Computed values

We ran DFT (LDA) on CdGa<sub>2</sub>SiAs<sub>4</sub> (I-42m) and found that its E<sub>form</sub> is -0.2 eV atom⁻¹.
We ran rev-vdW-DF2 on W<sub>2</sub>IrAg (Pmmm) and found that its N(E) within ~0.2 eV of E<sub>F</sub> is 0.554 states/eV per atom and its mean Fermi speed is 4.580 10⁵ m/s.
When Zr<sub>2</sub>C (P-3m1) is calculated with DFT (PBEsol), the average volume per atom is 17 Å^3/atom.
When Zr3Pt3Ge2C (I-4m2) is calculated with hybrid DFT (HSE06), the average volume per atom is 18 Å^3/atom.